(HF)3(NF3) [P1] (element: N) was studied in the Bethe-Salpeter equation for an X-ray absorption spectrum (on r2SCAN's bands), where its BSE absorption cross-section at the first N K-edge peak equals 24.464 Mb.
Within the Bethe-Salpeter equation for an X-ray absorption spectrum (on r2SCAN's bands), (HF)2(NF3) [Cm] is found to have a BSE absorption cross-section at the first N K-edge peak of 25.267 Mb.